DFT results

According to GGA-PBEsol, tetragonal Mn2Fe5Al [I4/mmm] has a bulk modulus B of 212 GPa. According to GGA-PBEsol, normal spinel nickel aluminum oxide has a bulk modulus B of 205 GPa. At the EAM (force field) level, hexagonal ZrTiPd6 [P63/mmc] shows a bulk modulus B of 149 GPa. According to r²SCAN+D3(BJ), orthorhombic Au2AlGaS4 [I222] has a bulk modulus B of 33 GPa. According to SevenNet-0 (machine-learned potential), orthorhombic HfZr2CoNi2Al3 [Amm2] (remark: doubtful: it relaxed to a cell whose proportions differ from the given one's by over 8%) has a bulk modulus B of 120 GPa. At the GGA-PBEsol level, tetragonal Ca2Rh [I4/mcm] shows a bulk modulus B of 48 GPa. At the GGA-PBEsol level, rhombohedral Hf3Ta4C7 [R-3m] shows a bulk modulus B of 301 GPa. At the PET-OMat-S (machine-learned potential) level, In2B2PAs3 [Cm] shows a bulk modulus B of 76 GPa. At the PET-MAD-S 1.6+D3(BJ) (machine-learned potential) level, hexagonal Ba2Ag2AsSb [P-6m2] shows a bulk modulus B of 48 GPa. According to PET-OMat-S (machine-learned potential), Co8CN3 [C2/m] has a bulk modulus B of 254 GPa. According to GGA-PBEsol, monoclinic Mg2Ge2PSbAs2 [C2] has a bulk modulus B of 55 GPa. At the GGA-PBEsol level, monoclinic Pt7Cu5 [C2/m] shows a bulk modulus B of 236 GPa. According to r²SCAN+D3(BJ), monoclinic Sb2Te3Se2 [Cm] has a bulk modulus B of 12 GPa. At the r²SCAN level, tetragonal BaZnS2 [P42/m] shows a bulk modulus B of 30 GPa. According to GGA-PBEsol, triclinic Y2Se3S [P1] has a bulk modulus B of 67 GPa. According to HSE, trigonal ScCuS2 [P3m1] has a bulk modulus B of 83 GPa.